With DFT (LDA), we obtain for the (100) face of monoclinic CdSbP (C2) (6.6 Å thick layer) a workfunction of 4.59 eV.
With DFT-r2SCAN, we obtain for the (100) face of orthorhombic GaAg2Ca (Pnma) (3.9 Å thick layer) a workfunction of 2.81 eV.
Calculations on the (110) face of tetragonal AlCu2Ta (P4mm) (8.0 Å thick layer) with DFT-r2SCAN yield a workfunction of 4.46 eV.
Calculations on the (110) face of tetragonal RhWTi2 (P4/mmm) (6.6 Å thick layer) with r2SCAN+rVV10 yield a workfunction of 4.62 eV.
With DFT-PBEsol, we obtain for the (11-20) face of hexagonal PdBaP (P-6m2) (10.4 Å thick layer) a workfunction of 3.20 eV.
With DFT-r2SCAN, we obtain for the (110) surface of CsCl-type LaAg (Pm-3m) (13.3 Å film) a workfunction of 2.86 eV.
Calculations on the (10-11) face of hexagonal indium (P63/m) (8.2 Å thick layer) with DFT-PBEsol yield a workfunction of 4.01 eV. Measurements on In (phase not stated) find a work function of 4.12 eV (polycrystal or average over low-index faces).
With r2SCAN+SOC, we obtain for the (001) face of orthorhombic Ru6TaHf5 (Immm) (20.3 Å thick layer) a workfunction of 4.33 eV.
Calculations on the (11-20) surface of Ba2PdCuP2 (P-6m2) (6.2 Å film) with DFT-r2SCAN yield a workfunction of 2.97 eV.
Calculations on the (110) face of cubic GaIrRuCr (F-43m) (10.5 Å thick layer) with DFT (LDA) (remark: not the ground state) yield a workfunction of 5.09 eV.
Calculations on the (100) face of tetragonal Al4NiLa2Ge2 (I4/mmm) (4.2 Å thick layer) with DFT-PBEsol yield a workfunction of 3.66 eV.
Calculations on a thin (100)-oriented layer of AlCa2F8 (thickness ≈ 13 Å, indices referred to the ordered cell, Mg substituted for the outermost Ca) with DFT-r2SCAN yield a workfunction of 8.96 eV.
With SCAN+rVV10, we obtain for the (110) surface of Ti3Mo2Al (P4/mmm) (9.1 Å film) a workfunction of 4.67 eV.
Calculations on the (100) face of orthorhombic TiHfC2 (Pmmn) (9.5 Å thick layer) with BLYP yield a workfunction of 3.28 eV.
With DFT-r2SCAN, we obtain for the (001) face of orthorhombic NiLaGe2 (Pnma) (10.5 Å thick layer) a workfunction of 3.77 eV.
With vdW-DF-C09, we obtain for the (101) face of tetragonal GaRu3Ti2 (P4/mmm) (11.5 Å thick layer) a workfunction of 3.43 eV.